Pd2LaSb2 (100) (P4/nmm), film 4.6 angstroms in thickness | AM05 (remark: doubtful: it includes the strain energy of another functional's geometry) | surface energy σ 0.8 J/m²
TiV4Si3 (I4/mcm), (101) surface, 6.3 Å film | r2SCAN (remark: doubtful: it includes the strain energy of another functional's geometry) | surface energy σ 2.2 J/m²
MnP-type platinum monogermanide (100) (Pnma), film 5.7 angstroms in thickness | MACE-MPA-0 (machine-learned potential) | surface energy σ 1.2 J/m²
MoW2Si6 (001) (C222), film 6.6 angstroms in thickness | PBE (remark: doubtful: it includes the strain energy of another functional's geometry) | surface energy σ 2.1 J/m²
wurtzite gallium phosphide (10-10), film 13.4 angstroms in thickness | PET-OMAD-S (machine-learned potential) | surface energy σ 0.8 J/m²; vs observed: GaP (F-43m): surface energy = 2.6 J/m² (single crystal, (100) face, indentation bend fracture)
GaAl2As3 (100) (I-4m2), film 4.0 angstroms in thickness | PBEsol | surface energy σ 0.6 J/m²
ordered Ge0.5Si0.5O2 (001) (C2), film 6.3 angstroms in thickness | RPBE (remark: doubtful: it includes the strain energy of another functional's geometry) | surface energy σ 1.1 J/m²
Ge2Sb2Te5 (Cm), (010) surface, 12.2 Å film | PBE | surface energy σ 0.1 J/m²
ordered RuGe0.5Si0.5 (100) (P2_1), film 14.4 angstroms in thickness | MACE-MPA-0 (machine-learned potential) | surface energy σ 1.7 J/m²
B4N3P (11-20) (P3m1), film 6.7 angstroms in thickness | r2SCAN (remark: doubtful: it includes the strain energy of another functional's geometry) | surface energy σ 0.2 J/m²
ordered ZnS0.4Se0.4Te0.2 (010) (Imm2), film 4.0 angstroms in thickness | r2SCAN (remark: doubtful: it includes the strain energy of another functional's geometry) | surface energy σ 0.3 J/m²
SnCoNa2O4 (010) (C2/m), film 7.9 angstroms in thickness | CHGNet 0.3.0 (machine-learned potential) | surface energy σ 0.7 J/m²
Ti2Hf (100) (C2/m), film 10.6 angstroms in thickness | MACE-MPA-0 (machine-learned potential) | surface energy σ 2.0 J/m²
Fe2Co (Fmmm), (100) surface, 7.0 Å film | EAM (force field) | surface energy σ 1.9 J/m²
WTa2 (100) (Fmmm), film 8.1 angstroms in thickness | PBE (remark: doubtful: it includes the strain energy of another functional's geometry) | surface energy σ 3.1 J/m²
thallium monoselenide (TlSe) (P6_3/mmc), (10-10) slab, film 13.5 angstroms in thickness | PBE+D3(BJ) (remark: doubtful: it includes the strain energy of another functional's geometry) | surface energy σ 0.2 J/m²
NiAs-type SnCu (P63/mmc), (10-10) surface, 7.1 Å film | r2SCAN (remark: doubtful: it includes the strain energy of another functional's geometry) | surface energy σ 0.9 J/m²
hexagonal tungsten disilicide (0001) (P6_222), film 8.8 angstroms in thickness | r2SCAN | surface energy σ 2.0 J/m²
lithium hexafluorotitanate (Li2TiF6) (P4_2/mnm), (001) slab, film 13.4 angstroms in thickness | PET-MAD-S 1.6+D3(BJ) (machine-learned potential) | surface energy σ 0.5 J/m²
silver (Ag) (C2/m), (100) slab, film 5.9 angstroms in thickness | EAM (force field) | surface energy σ 1.1 J/m²; vs observed: Ag (Fm-3m): mean surface energy = 1.14 J/m² (crystal-vapor)
Mo3TaN4 (10-10) (P-3m1), film 12.3 angstroms in thickness | PBEsol | surface energy σ 2.3 J/m²
ordered Zr0.5Ti0.5Ge (010) (Amm2), film 3.9 angstroms in thickness | PBE | surface energy σ 1.6 J/m²
chalcopyrite copper indium diselenide (110) (I-42d), film 12.2 angstroms in thickness | r2SCAN (remark: doubtful: it includes the strain energy of another functional's geometry) | surface energy σ 0.4 J/m²
ZnHg2S2Se (11-20) (P3m1), film 8.3 angstroms in thickness | LDA (remark: doubtful: it includes the strain energy of another functional's geometry) | surface energy σ 0.4 J/m²